Computed values

Q: What does rev-vdW-DF2 give for a nanosheet of Ga6Te2Se3S (Cm, monoclinic) (layer number N = 1)?
A: The conduction-band effective mass is 0.28 mₑ.

Q: What does r2SCAN+D3(BJ) give for ordered MoS1.5Te0.5 (P2/m, monoclinic)?
A: The conduction-band effective mass is 0.66 mₑ.

Task: estimate the HSE06 result for Ag2HgSI2 (Cmc21, orthorhombic).
Answer: conduction-band effective mass 0.27 mₑ

Task: estimate the HSE06 result for MgHg2Te3 (Cc, monoclinic).
Answer: conduction-band effective mass 0.08 mₑ

Task: estimate the GGA-PBEsol result for ordered Mg0.5Zn0.5Ge0.5Si0.5As2 (I-4, tetragonal).
Answer: conduction-band effective mass 0.07 mₑ

Q: What does GGA-PBEsol give for Mg5SeTe4 (I-4m2)?
A: The conduction-band effective mass is 0.19 mₑ.

Q: What does r²SCAN give for NiC4N2H8O4 (C2/m, monoclinic)?
A: The conduction-band effective mass is 1.70 mₑ.

Task: estimate the LDA result for a nanosheet of ordered W0.2Mo0.8S0.8Se1.2 (Cm, monoclinic) (2 layers thick).
Answer: conduction-band effective mass 0.48 mₑ